According to DFT-PBEsol, fluorite-type purple gold (-1% uniaxial strain along [111]) has a wavenumber of the lowest-lying optical phonon at the Brillouin zone centre (negative if imaginary) of 229.2 cm-1. At the DFT-PBE level, ordered TiSi0.5Ge0.5 (P21/m, no. 11) shows a density of states within about 0.4 eV of the Fermi energy of 0.449 states/eV per atom. At the r2SCAN+rVV10 level, AsEuFe2P (I4mm, no. 107) (remark: doubtful) shows a density of states within about 0.2 eV of the Fermi energy of 0.843 states/eV per atom and a spin polarisation near the Fermi level of 29.90 %. According to DFT (LDA), NiPtSi2 (Pmn21, no. 31) (-2.4% biaxial strain in the (001) plane, other dimensions held) has a density of states within about 0.2 eV of the Fermi energy of 0.272 states/eV per atom, a total energy per atom referenced to zero strain of 23.35 meV/atom and a mean biaxial stress (tension positive) of -12.35 GPa. At the PBE+U level, Ba3B2V3O12 (P-62m) shows a cell volume per atom of 12.9 Å^3/atom. According to PBE+D3(BJ), ordered SnS1.5Se0.5 (P3m1, no. 156) has an elastic stiffness c13 of 14.38 GPa, an elastic stiffness c33 of 29.88 GPa, an elastic stiffness c44 of 11.01 GPa and a VRH Poisson's ratio of 0.239. At the DFT-PBE level, BaHfO6PbZr (Pmmm, no. 47) (remark: doubtful) shows a harmonic mean of the directional hole effective masses of 1.732 m₀. At the DFT-PBEsol level, Al2LaO6Y (Fm-3m, no. 225) shows an effective mass of electrons of 0.48 m₀.